AuNb6Pd (Pm-3, No. 200) / r2SCAN / Nb 4d PDOS at EF (states/eV/Nb atom) 1.59 / Pd 4d PDOS at EF (states/eV/Pd atom) 0.56 / Au 5d PDOS at EF (states/eV/Au atom) 0.27
Pd4Pt4Zn (I4/mmm, No. 139) / r2SCAN / Pd 4d PDOS at EF (states/eV/Pd atom) 1.08 / Pt 5d PDOS at EF (states/eV/Pt atom) 1.26 / Zn 3d PDOS at EF (states/eV/Zn atom) 0.007
Au3InMg (Cm, No. 8) / r2SCAN / Au 5d PDOS at EF (states/eV/Au atom) 0.054 / In 5s PDOS at EF (states/eV/In atom) 0.10 / In 5p PDOS at EF (states/eV/In atom) 0.32
Zr4In2CO (P-3m1) / r2SCAN / Zr 4d PDOS at EF (states/eV/Zr atom) 0.74 / In 5s PDOS at EF (states/eV/In atom) 0.025 / In 5p PDOS at EF (states/eV/In atom) 0.21 / C 2p PDOS at EF (states/eV/C atom) 0.045 / O 2p PDOS at EF (states/eV/O atom) 0.23
As3PSe3Y8 (R-3m, No. 166) / r2SCAN+rVV10 / Y 4d PDOS at EF (states/eV/Y atom) 0.73 / As 4s PDOS at EF (states/eV/As atom) 0.003 / As 4p PDOS at EF (states/eV/As atom) 0.093 / P 3p PDOS at EF (states/eV/P atom) 0.041 / Se 4p PDOS at EF (states/eV/Se atom) 0.081
HfV6P4 (P-6m2) / r2SCAN / Hf 5d PDOS at EF (states/eV/Hf atom) 0.46 / V 3d PDOS at EF (states/eV/V atom) 0.82 / P 3p PDOS at EF (states/eV/P atom) 0.079
GaInLa2Pd4 (P-3m1, No. 164) / r2SCAN / La 5d PDOS at EF (states/eV/La atom) 0.57 / La 4f PDOS at EF (states/eV/La atom) 0.075 / Pd 4d PDOS at EF (states/eV/Pd atom) 0.16 / In 5s PDOS at EF (states/eV/In atom) 0.044 / In 5p PDOS at EF (states/eV/In atom) 0.66 / Ga 4s PDOS at EF (states/eV/Ga atom) 0.039
Ni4Y (C2/m, No. 12) / r2SCAN / Y 4d PDOS at EF (states/eV/Y atom) 0.34 / Ni 3d PDOS at EF (states/eV/Ni atom) 0.78
Au8TiZn2 (C2/m, No. 12) / r2SCAN / Ti 3d PDOS at EF (states/eV/Ti atom) 1.75 / Au 5d PDOS at EF (states/eV/Au atom) 0.083 / Zn 3d PDOS at EF (states/eV/Zn atom) 0.005
Sr6RhCu (P-31c) / r2SCAN / Sr 4d PDOS at EF (states/eV/Sr atom) 0.65 / Rh 4d PDOS at EF (states/eV/Rh atom) 0.12 / Cu 3d PDOS at EF (states/eV/Cu atom) 0.031
Ga5Pd3Y2 (Ibam, No. 72) / r2SCAN / Y 4d PDOS at EF (states/eV/Y atom) 0.71 / Pd 4d PDOS at EF (states/eV/Pd atom) 0.29 / Ga 4s PDOS at EF (states/eV/Ga atom) 0.033 / Ga 4p PDOS at EF (states/eV/Ga atom) 0.37
CTiV (P3m1, No. 156) / r2SCAN / Ti 3d PDOS at EF (states/eV/Ti atom) 0.79 / V 3d PDOS at EF (states/eV/V atom) 0.86 / C 2p PDOS at EF (states/eV/C atom) 0.067